Calculated properties

formula & symmetry & case & theory & ⟨v$_{F}$⟩ [×10⁵ m/s] \\
\hline
orthorhombic In$_{2}$PdSr & Cmcm, orthorhombic & after r2SCAN structural relaxation, unit cell with a < c < b & r2SCAN meta-GGA & 7.22 \\
hexagonal GaLaZn & P6$_{3}$/mmc, hexagonal & r2SCAN lattice parameters and atomic positions & r2SCAN meta-GGA & 5.05 \\